With r2SCAN + defect scattering theory, we obtain for a silicon-on-nickel antisite (Si_Ni) in NiSi (nickel monosilicide) (Pnma, no. 62) (remark: not checked against measurements) an orientationally averaged specific residual resistivity (dilute limit) of 22.4 μΩ cm per at.%, a dilute-limit defect resistivity per at.% for current along a of 15.2 μΩ cm per at.%, a b-axis residual resistivity per atomic percent in the dilute limit of 21.7 μΩ cm per at.% and an out-of-plane (c-axis) residual resistivity per at.%, dilute limit of 30.3 μΩ cm per at.%.
Calculations on a substitutional yttrium atom (Y_Ta) in Ta (tantalum) (Im-3m, no. 229) with PBEsol + defect scattering theory yield a dρ_0/dc (c → 0) of 3.72 μΩ cm per at.%.